Computed values

Tl<sub>2</sub>O, freestanding sheet by HSE06@PBE -> ionization potential (IP) 5.3 eV
ThSiO<sub>4</sub>, (110) thin film, about 13 Å thick, with Se for the outermost O by DFT (LDA) -> ionization potential (IP) 5.7 eV